Calculated properties

According to DFT (PBEsol), Cd₄Se₃Te (P3m1) has a volume of 29.6 Å^3/atom.
At the PET-MAD-S 1.6 (machine-learned potential) level, Cd₃Mg₃SeTe₅ (P3m1) (+2.4% (101̄0) biaxial strain) shows a volume of 34.2 Å^3/atom.
According to DFT (r2SCAN), ScPS4 (I-4) has a volume of 24.2 Å^3/atom.
At the PBE+D3(BJ) level, GaInPSb (P3m1) (+1.2% (0001) biaxial strain) shows a volume of 27.6 Å^3/atom.